When the (1 1 -1) MgIrO4 surface (space group P21/c) is calculated with r2SCAN meta-GGA, the energy of adsorption of OOH (r²SCAN meta-GGA) is 4.33 eV.